Q: What does r2SCAN give for Ge4La3Mg4 (Immm, orthorhombic)?
A: The reflectance (450 nm) is 49 %, the reflectance (550 nm) is 46 %, the reflectance (633 nm) is 42 % and the reflectance (650 nm) is 43 %.

Q: What does r2SCAN+rVV10 give for BaEr2Se4 (Pnma, orthorhombic)?
A: The distance to the next valence band is 0.03 eV.

Q: What does r2SCAN+rVV10 give for Cr2K5S6 (Cc, monoclinic)?
A: The mean Bader basin volume (K) is 22.5 Å³, the mean Bader basin volume (Cr) is 11.3 Å³ and the mean Bader basin volume (S) is 38.2 Å³.

Q: What does r2SCAN+rVV10 give for C8H6Br4 (P-1)?
A: The hole mass (at 16° from [011]) is 1.7 m_e, the hole mass (at 5° from [11−1]) is 3.0 m_e and the hole mass (at 19° from a) is 11 m_e.